DFT results

| Crystal | Symmetry | System | Theory | Remark | Highest phonon wavenumber at q = 0 (without LO–TO splitting) [cm⁻¹] |
|---|---|---|---|---|---|
| C18H12N2O2 | C2, monoclinic | - | r²SCAN+D3(BJ) | without LO-TO splitting | 3240 |
| Na2YSbTe4 | P2/m, monoclinic | - | MACE-MPA-0 (machine-learned potential) | without LO-TO splitting | 172 |
| TiFeB2 | P21/c, monoclinic | - | PET-OMat-S (machine-learned potential) | without LO-TO splitting | 947 |
| Hg4CdSe4Te | Imm2, orthorhombic | - | Stillinger-Weber (force field) | without LO-TO splitting | 236 |
| Zn4S2SeTe | Pm, monoclinic | - | Stillinger-Weber (force field) | without LO-TO splitting | 431 |
| Mn2Ir4TlAl | P4/mmm, tetragonal | - | r²SCAN | not the ground state; without LO-TO splitting | 344 |
| C24H20O4 | P21/c, monoclinic | at 4 GPa | r²SCAN+D3(BJ) | without LO-TO splitting | 3277 |
| CoNi5Si3 | I-4m2 | - | r²SCAN | without LO-TO splitting | 420 |
| Rb2NaAuH6 | I4/mmm, tetragonal | - | PET-MAD-S 1.6 (machine-learned potential) | without LO-TO splitting | 2189 |
| V5Ru4Ni | P4/mmm, tetragonal | - | PET-OMat-S (machine-learned potential) | without LO-TO splitting | 257 |
| VAg3 | Pm-3m, cubic | - | SevenNet-0 (machine-learned potential) | without LO-TO splitting | 216 |
| LaAuPb | P63mc | +1.5% shear strain between [1-100] and [0001] | GGA-PBEsol | without LO-TO splitting | 137 |
| HfPdAuAl | F-43m, cubic | - | GGA-PBEsol | without LO-TO splitting | 219 |
| Mg3Cu2O5 | Immm, orthorhombic | - | SevenNet-l3i5 (machine-learned potential) | without LO-TO splitting | 782 |
| LaYSbBi | R3m, rhombohedral | - | HSE | without LO-TO splitting | 166 |
| YAgPb | P63/mmc, hexagonal | - | HSE | without LO-TO splitting | 177 |
| C2As2F12N2Te4 | P21/c, monoclinic | at 2 GPa | HSE06+D3(BJ) | without LO-TO splitting | 2462 |
| Ta6MoW4Rh | Imm2 | - | SevenNet-l3i5 (machine-learned potential) | without LO-TO splitting | 188 |
| Pd7Al3 | C2/m | - | GGA-PBEsol | without LO-TO splitting | 317 |
| SrTaO3 | I4/mcm | - | SevenNet-l3i5 (machine-learned potential) | without LO-TO splitting | 716 |
| WRu8 | I4/mmm, tetragonal | - | HSE | without LO-TO splitting | 232 |
| Nb5Se2 | I4/mmm | - | HSE06+D3(BJ) | without LO-TO splitting | 265 |
| AgAu5P | P4/mmm, tetragonal | - | r²SCAN | without LO-TO splitting | 182 |
| Ca2MgAg4Zn3 | P-4m2, tetragonal | - | PET-MAD-S 1.6 (machine-learned potential) | without LO-TO splitting | 232 |
| Hf5Fe4Al | P4/mmm | - | LDA | without LO-TO splitting | 278 |
| Nb3Mo5 | Imm2, orthorhombic | - | GGA-PBEsol | without LO-TO splitting | 265 |
| NaCuIn2Se2Te2 | C2, monoclinic | - | PET-OMAD-S+D3(BJ) (machine-learned potential) | without LO-TO splitting | 263 |
| Cs2SrSnGeS4 | Cm, monoclinic | - | SevenNet-0 (machine-learned potential) | without LO-TO splitting | 290 |
| Zn2Hg2STe3 | P3m1, trigonal | - | Stillinger-Weber (force field) | without LO-TO splitting | 392 |
| FePd3Ni12 | P4/mmm | - | MACE-MPA-0 (machine-learned potential) | without LO-TO splitting | 250 |
| Zr3TaV8 | R3m, rhombohedral | - | SevenNet-0 (machine-learned potential) | without LO-TO splitting | 174 |
| MnAu5 | C2/m, monoclinic | - | PET-OMat-S (machine-learned potential) | without LO-TO splitting | 154 |